With LAK on r2SCAN geometries, we obtain for an O atom (neighbours Ga at 1.92 Å (which has 3 O), Zn at 2.01 Å (5 O), Zn at 2.07 Å (4 O), In at 2.26 Å (6 O); 3.02 Å from the defect) at an O vacancy holding one H (charge 0; as H on metal; the missing O was bonded to 1 In, 1 Ga and 1 Zn; nearest metals Zn at 1.8 Å, Ga at 1.8 Å, In at 2.5 Å, Ga at 3.1 Å and Zn at 3.2 Å) in amorphous oxide with a metal composition of In:Ga:Zn = 1:3:2 (remark: not checked against measurements; a learned potential made the glass; this form is never the stable one in HSE06) an isotropic ¹⁷O hyperfine coupling of -60.8 MHz, a principal ¹⁷O hyperfine value (smallest in size) of -50.7 MHz, a principal ¹⁷O hyperfine value (middle in size) of -50.8 MHz and a principal ¹⁷O hyperfine value (largest in size) of -80.9 MHz. Calculations on an O atom (neighbours Zn at 1.95 Å (which has 4 O), Zn at 1.96 Å (4 O), In at 2.07 Å (4 O); 2.32 Å from the defect) at an O vacancy (charge +1; the missing O was bonded to 1 In, 1 Ga and 2 Zn; nearest metals Ga at 1.8 Å, Zn at 1.9 Å, In at 2.5 Å, Zn at 2.8 Å and Ga at 3.6 Å) in amorphous InGaZnO<sub>4</sub> quenched at 3 K/ps with LAK on r2SCAN geometries (remark: not checked against measurements; a learned potential made the glass; it may ionize in a larger cell; this form is never the stable one in HSE06) yield an isotropic ¹⁷O hyperfine coupling of -81.0 MHz, a principal ¹⁷O hyperfine value (smallest in size) of -68.0 MHz, a principal ¹⁷O hyperfine value (middle in size) of -69.0 MHz and a principal ¹⁷O hyperfine value (largest in size) of -106 MHz. With r2SCAN, we obtain for an O atom (neighbours Ga at 1.87 Å (which has 4 O), Ga at 1.89 Å (4 O), Ga at 2.14 Å (5 O); 2.82 Å from the defect) at an O vacancy (charge +1; the missing O was bonded to 3 Ga; nearest metals Ga at 1.7 Å, Ga at 2.0 Å, Ga at 2.3 Å, Ga at 3.1 Å and Ga at 3.6 Å) in amorphous form of Ga<sub>2</sub>O<sub>3</sub> (remark: not checked against measurements; a learned potential made the glass; this form is never the stable one in HSE06) an isotropic ¹⁷O hyperfine coupling of -71.8 MHz, a principal ¹⁷O hyperfine value (smallest in size) of -60.2 MHz, a principal ¹⁷O hyperfine value (middle in size) of -61.0 MHz and a principal ¹⁷O hyperfine value (largest in size) of -94.2 MHz. Calculations on an O atom (neighbours Zn at 1.98 Å (which has 4 O), Ga at 2.00 Å (3 O), Zn at 2.06 Å (4 O), Zn at 2.31 Å (4 O); 4.35 Å from the defect) at an O vacancy holding one H (charge 0; as H on metal; the missing O was bonded to 1 Ga and 3 Zn; nearest metals Zn at 1.7 Å, Zn at 1.9 Å, Zn at 2.3 Å, Ga at 2.7 Å and Zn at 3.3 Å) in amorphous Ga-Zn oxide (Ga:Zn = 1:2) with HSE06 on r2SCAN geometries (remark: not checked against measurements; a learned potential made the glass; this form is never the stable one in HSE06) yield an isotropic ¹⁷O hyperfine coupling of -155 MHz, a principal ¹⁷O hyperfine value (smallest in size) of -137 MHz, a principal ¹⁷O hyperfine value (middle in size) of -137 MHz and a principal ¹⁷O hyperfine value (largest in size) of -192 MHz. With LAK on r2SCAN geometries, we obtain for an O atom (neighbours Zn at 1.96 Å (which has 3 O), Zn at 2.03 Å (4 O), Zn at 2.05 Å (4 O), Zn at 2.22 Å (4 O); 4.25 Å from the defect) at an O vacancy holding one H (charge 0; as H on metal; the missing O was bonded to 1 Ga and 3 Zn; nearest metals Ga at 1.9 Å, Zn at 2.4 Å, Zn at 2.6 Å, Ga at 2.8 Å and Zn at 2.9 Å) in non-crystalline Ga-Zn oxide of metal composition Ga:Zn = 1:1 (remark: not checked against measurements; a learned potential made the glass; this form is never the stable one in HSE06) an isotropic ¹⁷O hyperfine coupling of -45.4 MHz, a principal ¹⁷O hyperfine value (smallest in size) of -29.3 MHz, a principal ¹⁷O hyperfine value (middle in size) of -29.6 MHz and a principal ¹⁷O hyperfine value (largest in size) of -77.2 MHz. With HSE06 on r2SCAN geometries, we obtain for an O atom (neighbours Ga at 1.81 Å (which has 3 O), In at 2.11 Å (5 O), In at 2.15 Å (6 O); 2.98 Å from the defect) at an O vacancy (charge +1; the missing O was bonded to 2 In and 2 Ga; nearest metals Ga at 1.8 Å, Ga at 2.2 Å, In at 2.5 Å, In at 2.6 Å and In at 3.6 Å) in amorphous In-Ga oxide (In:Ga = 3:1) (remark: not checked against measurements; a learned potential made the glass; it may ionize in a larger cell; this form is never the stable one in HSE06) an isotropic ¹⁷O hyperfine coupling of -63.5 MHz, a principal ¹⁷O hyperfine value (smallest in size) of -54.7 MHz, a principal ¹⁷O hyperfine value (middle in size) of -55.2 MHz and a principal ¹⁷O hyperfine value (largest in size) of -80.5 MHz. With r2SCAN, we obtain for an O atom (neighbours Zn at 1.96 Å (which has 4 O), Zn at 1.97 Å (4 O), Zn at 1.98 Å (4 O), Zn at 2.10 Å (4 O); 2.47 Å from the defect) at interstitial H (charge 0; as H on metal; nearest metals Zn at 1.7 Å, In at 2.3 Å, Zn at 2.5 Å, Ga at 2.6 Å and Ga at 3.2 Å) in amorphous oxide with a metal composition of In:Ga:Zn = 1:3:6 (remark: a learned potential made the glass; the structure isn't a minimum in HSE06; this form is never the stable one in HSE06) an isotropic ¹⁷O hyperfine coupling of -32.7 MHz, a principal ¹⁷O hyperfine value (smallest in size) of -19.1 MHz, a principal ¹⁷O hyperfine value (middle in size) of -19.2 MHz and a principal ¹⁷O hyperfine value (largest in size) of -60.0 MHz. With HSE06 on r2SCAN geometries, we obtain for an O atom (neighbours Ga at 1.81 Å (which has 5 O), Ga at 1.89 Å (3 O), Ga at 2.09 Å (5 O); 3.28 Å from the defect) at an O vacancy holding one H (charge 0; as H on metal; the missing O was bonded to 3 Ga; nearest metals Ga at 1.9 Å, Ga at 1.9 Å, Ga at 2.0 Å, Ga at 3.1 Å and Ga at 3.6 Å) in non-crystalline In-Ga oxide of metal composition In:Ga = 1:5 (remark: not checked against measurements; a learned potential made the glass; this form is never the stable one in HSE06) an isotropic ¹⁷O hyperfine coupling of -29.6 MHz, a principal ¹⁷O hyperfine value (smallest in size) of -19.3 MHz, a principal ¹⁷O hyperfine value (middle in size) of -19.8 MHz and a principal ¹⁷O hyperfine value (largest in size) of -49.6 MHz. With LAK on r2SCAN geometries, we obtain for an O atom (neighbours Ga at 1.86 Å (which has 3 O), Ga at 1.87 Å (4 O), Zn at 2.05 Å (4 O); 2.74 Å from the defect) at an O vacancy (charge +1; the missing O was bonded to 3 Ga; nearest metals Ga at 1.5 Å, Ga at 1.9 Å, Ga at 2.2 Å, Ga at 3.2 Å and Ga at 3.6 Å) in non-crystalline Ga-Zn oxide of metal composition Ga:Zn = 5:1 (remark: not checked against measurements; a learned potential made the glass; this form is never the stable one in HSE06) an isotropic ¹⁷O hyperfine coupling of -70.0 MHz, a principal ¹⁷O hyperfine value (smallest in size) of -54.0 MHz, a principal ¹⁷O hyperfine value (middle in size) of -55.0 MHz and a principal ¹⁷O hyperfine value (largest in size) of -102 MHz. With HSE06 on r2SCAN geometries, we obtain for an O atom (neighbours Ga at 1.81 Å (which has 3 O), Ga at 2.04 Å (5 O), In at 2.19 Å (5 O); 2.83 Å from the defect) at an O vacancy (charge +1; the missing O was bonded to 4 Ga; nearest metals Ga at 1.9 Å, Ga at 2.3 Å, Ga at 2.3 Å, Ga at 2.4 Å and Ga at 3.2 Å) in non-crystalline In-Ga oxide of metal composition In:Ga = 1:2 (remark: not checked against measurements; a learned potential made the glass; this form is never the stable one in HSE06) an isotropic ¹⁷O hyperfine coupling of -25.1 MHz, a principal ¹⁷O hyperfine value (smallest in size) of -11.6 MHz, a principal ¹⁷O hyperfine value (middle in size) of -12.4 MHz and a principal ¹⁷O hyperfine value (largest in size) of -51.2 MHz. Calculations on an O atom (neighbours In at 2.07 Å (which has 4 O), In at 2.22 Å (5 O), In at 2.25 Å (6 O), In at 2.35 Å (6 O); 2.72 Å from the defect) at an O vacancy (charge +1; the missing O was bonded to 3 In; nearest metals In at 2.1 Å, In at 2.1 Å, In at 2.1 Å, Ga at 3.5 Å and In at 3.8 Å) in amorphous oxide with a metal composition of In:Ga:Zn = 3:1:1 with LAK on r2SCAN geometries (remark: not checked against measurements; a learned potential made the glass; this form is never the stable one in HSE06) yield an isotropic ¹⁷O hyperfine coupling of -65.7 MHz, a principal ¹⁷O hyperfine value (smallest in size) of -51.1 MHz, a principal ¹⁷O hyperfine value (middle in size) of -51.9 MHz and a principal ¹⁷O hyperfine value (largest in size) of -94.0 MHz. Calculations on an O atom (neighbours Ga at 1.87 Å (which has 3 O), Zn at 2.00 Å (4 O), In at 2.22 Å (6 O); 2.89 Å from the defect) at an O vacancy (charge +1; the missing O was bonded to 1 In, 1 Ga and 1 Zn; nearest metals Ga at 1.8 Å, Zn at 2.1 Å, In at 2.4 Å, Zn at 3.3 Å and Zn at 3.8 Å) in amorphous oxide with a metal composition of In:Ga:Zn = 5:1:6 with LAK on r2SCAN geometries (remark: not checked against measurements; a learned potential made the glass; it may ionize in a larger cell; this form is never the stable one in HSE06) yield an isotropic ¹⁷O hyperfine coupling of -66.2 MHz, a principal ¹⁷O hyperfine value (smallest in size) of -55.7 MHz, a principal ¹⁷O hyperfine value (middle in size) of -56.1 MHz and a principal ¹⁷O hyperfine value (largest in size) of -86.7 MHz. Calculations on an O atom (neighbours Zn at 1.97 Å (which has 4 O), Zn at 2.05 Å (4 O), Zn at 2.07 Å (4 O), In at 2.18 Å (3 O); 2.74 Å from the defect) at an O vacancy holding one H (charge 0; as H on metal; the missing O was bonded to 1 In and 2 Zn; nearest metals In at 1.7 Å, Zn at 2.2 Å, Zn at 2.5 Å, Zn at 2.6 Å and Zn at 3.1 Å) in non-crystalline In-Zn oxide of metal composition In:Zn = 1:5 with LAK on r2SCAN geometries (remark: not checked against measurements; a learned potential made the glass; this form is never the stable one in HSE06) yield an isotropic ¹⁷O hyperfine coupling of -34.3 MHz, a principal ¹⁷O hyperfine value (smallest in size) of -21.3 MHz, a principal ¹⁷O hyperfine value (middle in size) of -21.4 MHz and a principal ¹⁷O hyperfine value (largest in size) of -60.3 MHz.